| crystal | space group | system | method | remark | electron band mass [mₑ] | expt. |
|---|---|---|---|---|---|---|
| GaInSe$_{2}$ | - | freestanding sheet | DFT (PBE) | - | 0.16 | - |
| MgZn6O7 | Cm | +1% biaxial strain in the (001) plane | DFT (PBE) | - | 0.17 | - |
| Sb$_{2}$Se$_{3}$ | Pnma, #62 | - | PBE+D3(BJ) | - | 0.17 | electron mass = 2.2 m_e |
| InNaO$_{2}$ | R$\bar{3}$m, #166 | (0001) biaxial strain, ε = +1.6% | GLLB-SC | - | 0.37 | - |
| WTe2 | - | sheet, -1.5% uniaxial strain along a shortest lattice vector | WC | doubtful | 0.45 | - |
| InN$_{4}$Sc$_{2}$Y | P2/m, #10 | - | AM05 | - | 0.26 | - |
| O$_{6}$Pb$_{2}$SnTi | P4/mmm, #123 | - | DFT (PBE) | - | 0.30 | - |
| BN$_{2}$Sc | Pmm2, #25 | - | DFT-LDA | doubtful: the gap is so narrow that the bands may be inverted | 0.52 | - |
| Ba$_{2}$O$_{6}$SnZr | P4/mmm, #123 | (001) plane strained biaxially by +1%, remaining dimensions unchanged | DFT (PBEsol) | - | 0.30 | - |
| AlGa$_{3}$P$_{4}$ | Cm, #8 | (010) biaxial strain, ε = +2% | DFT (PBEsol) | doubtful | 0.34 | - |
| AuGaGeSe$_{4}$ | I$\bar{4}$, #82 | - | DFT (PBE) | - | 0.09 | - |
| Mg$_{4}$O$_{7}$Zn$_{3}$ | R$\bar{3}$m, #166 | - | r2SCAN meta-GGA | - | 0.38 | - |
| Hf$_{2}$O$_{8}$SiZr | Amm2, #38 | - | DFT (PBE) | - | 1.07 | - |
| BiLiO$_{2}$ | R$\bar{3}$m, #166 | - | revPBE+D3(BJ) | - | 0.38 | - |
| In$_{4}$S$_{2}$SeTe | - | freestanding sheet | PBEsol+D3(BJ) | - | 0.20 | - |
| MgCd2ZnS4 | Pm | +2.4% biaxial strain in the (001) plane, other dimensions held | DFT-LDA | - | 0.15 | - |
| AsNa$_{6}$O$_{8}$P | P23, #195 | at 7.5 GPa | DFT (PBEsol) | - | 0.47 | - |
| O$_{2}$Sn | I4/m, #87 | uniaxially strained by +0.8% along [001] | DFT (PBE) | - | 0.29 | unstrained O2Sn (P42/mnm): electron mass = 0.3 m_e (density-of-states) |
| alpha-BaO$_{8}$P$_{2}$Sn | - | -4.5% axial strain along [010] at fixed cross-section | DFT (PBE) | - | 0.69 | - |
| BaTiO3 | Pm-3m | on the lattice of BaZrO3 | DFT (PBEsol) | - | 0.65 | BaTiO3 (P4mm): electron mass = 6.5 m_e (n-type) |
| GeSiO4 | Cc | +2% biaxial strain in the (100) plane, other dimensions held | r2SCAN meta-GGA | - | 0.52 | - |
| tetragonal O$_{2}$Zr | - | sheared by +1.12% between the [110] and [001] axes | DFT (PBEsol) | - | 0.77 | - |
| LaNbO$_{8}$ScTa | P2, #3 | - | MS2 | - | 2.14 | - |
| BaO | P4/nmm, #129 | in the PbO lattice | r2SCAN meta-GGA | - | 0.49 | unstrained BaO (phase not stated): electron mass = 0.59 m_e (600 K, Hall mobility) |
| Al$_{3}$GaN$_{4}$ | P$\bar{4}$3m, #215 | (001) plane strained biaxially by +1.6%, remaining dimensions unchanged | PBE+D3 | - | 0.35 | - |
| As$_{3}$Ga$_{5}$P$_{2}$ | R3m, #160 | uniaxially strained by +0.75% along [11$\bar{2}$0] | PBE+D3(BJ) | - | 0.06 | - |
| GeN$_{4}$Si$_{2}$ | Pm, #6 | (100) plane strained biaxially by +1.5%, remaining dimensions unchanged | DFT (PBEsol) | - | 0.38 | - |
| rhombohedral BiAlO3 | R3c | -1.2% uniaxial strain along [0001] | vdW-DF2 | - | 0.43 | - |
| GeN$_{8}$Si$_{2}$Sn$_{3}$ | Pm, #6 | at 2 GPa | DFT-LDA | - | 0.30 | - |
| fluorite-type Cl$_{2}$Sr | - | (001) biaxial strain, ε = -1% | DFT (PBE) | - | 0.39 | - |
| MoS$_{7}$SeW$_{3}$ | P3m1, #156 | uniaxially strained by -1% along [1$\bar{1}$00] | r2SCAN meta-GGA | doubtful | 0.57 | - |
| AlAsGaSb | P3m1, #156 | - | r2SCAN meta-GGA | - | 0.13 | - |